Au$_2$MnRhS$_4$ (space group P2/c, No. 13), m/n superlattice, m = 2, n = 2
functional: PBEsol
volume: 17 A^3/atom